Computed values

| Compound | Case | Functional | Remark | Result |
|---|---|---|---|---|
| PbBi2Te4 | sheet | DFT-PBE | - | average in-plane Young's modulus Y2D 68.88 N/m |
| AuGaSeTe | sheet | CHGNet 0.3.0 (machine-learned potential) | - | average in-plane Young's modulus Y2D 18.13 N/m |
| Ti₂N₂ClBr | 2D sheet | PET-OMat-S (machine-learned potential) | - | average in-plane Young's modulus Y2D 109.9 N/m |
| W2Se3S | sheet | DFT-PBEsol | - | average in-plane Young's modulus Y2D 131.3 N/m |
| MoSSe | sheet | PET-OMAD-S (machine-learned potential) | - | average in-plane Young's modulus Y2D 111.9 N/m |
| ordered AlSe₀.₅S₀.₅ | 2D sheet | DFT-PBE | - | average in-plane Young's modulus Y2D 76.36 N/m |
| SnO₂ | 2D sheet | PET-OMAD-S (machine-learned potential) | - | average in-plane Young's modulus Y2D 119.8 N/m |
| Si₄N₄Cl₃Br | 2D sheet | PET-MAD-S 1.6 (machine-learned potential) | - | average in-plane Young's modulus Y2D 245.1 N/m |
| VS₂ | 2D sheet | DFT-r2SCAN | - | average in-plane Young's modulus Y2D 100.0 N/m; maximum local spin moment 0.931 μ_B |
| GaN | 2D sheet | DFT-PBE | - | average in-plane Young's modulus Y2D 110.0 N/m |
| ordered Sn₀.₅Ge₀.₅S₂ | 2D sheet | DFT-PBE | - | average in-plane Young's modulus Y2D 72.49 N/m |
| ordered MoS₁.₅Se₀.₅ | 2D sheet | DFT-PBEsol | - | average in-plane Young's modulus Y2D 128.0 N/m |
| ordered InSe₀.₅S₀.₅ | 2D sheet | PET-MAD-S 1.6 (machine-learned potential) | - | average in-plane Young's modulus Y2D 53.65 N/m |
| Ge | sheet | DFT-PBEsol | - | average in-plane Young's modulus Y2D 52.91 N/m |
| ZrSeTe | 2D sheet | PET-OMAD-S (machine-learned potential) | - | average in-plane Young's modulus Y2D 47.49 N/m |
| WSe₂ | 2D sheet | DFT-PBE | - | average in-plane Young's modulus Y2D 115.9 N/m |
| IrO₂ | 2D sheet | SevenNet-l3i5 (machine-learned potential) | - | average in-plane Young's modulus Y2D 108.3 N/m |
| GeS | 2D sheet | DFT-PBE | doubtful: it relaxed to a cell whose proportions differ from the given one's by over 8% | average in-plane Young's modulus Y2D 17.71 N/m |
| WS₂ | 2D sheet | DFT (LDA) | - | average in-plane Young's modulus Y2D 149.5 N/m |
| GeSSe | 2D sheet | DFT-PBEsol | doubtful | average in-plane Young's modulus Y2D 22.53 N/m |
| BP | 2D sheet | RPBE | - | average in-plane Young's modulus Y2D 132.8 N/m |
| WTe₂ | 2D sheet | DFT-PBE | - | average in-plane Young's modulus Y2D 86.11 N/m |
| MoTe₂ | 2D sheet | DFT-PBE | - | average in-plane Young's modulus Y2D 76.49 N/m |
| Zr₂HfSe₆ | 2D sheet | CHGNet 0.3.0 (machine-learned potential) | - | average in-plane Young's modulus Y2D 25.50 N/m |
| InTe | 2D sheet | DFT-PBEsol | - | average in-plane Young's modulus Y2D 43.51 N/m |
| InBr | sheet | SevenNet-0 (machine-learned potential) | - | average in-plane Young's modulus Y2D 11.55 N/m |
| PbSb₂Te₄ | 2D sheet | DFT-PBEsol | - | average in-plane Young's modulus Y2D 76.57 N/m |
| BiSbSeTe2 | sheet | DFT-PBE | - | average in-plane Young's modulus Y2D 54.23 N/m |
| MoSe₂ | 2D sheet | DFT (LDA) | - | average in-plane Young's modulus Y2D 118.4 N/m |
| PtSe₂ | 2D sheet | DFT-PBEsol | - | average in-plane Young's modulus Y2D 67.75 N/m |
| TiSe₂ | 2D sheet | GFN1-xTB (tight binding) | - | average in-plane Young's modulus Y2D 35.69 N/m |
| InSe | 2D sheet | DFT-PBEsol | - | average in-plane Young's modulus Y2D 49.85 N/m |